## Zn2Cr2MnO8 [P21/c]
PBE+U results
theoretical k-mesh bandgap (can be wider than the actual bandgap, values under 0.1 eV given as 0): 0.50 eV

## monoclinic Cr2SrO5 [#12]
DFT (r2SCAN) results
theoretical k-mesh bandgap (can be wider than the actual bandgap, values under 0.1 eV given as 0): 0.00 eV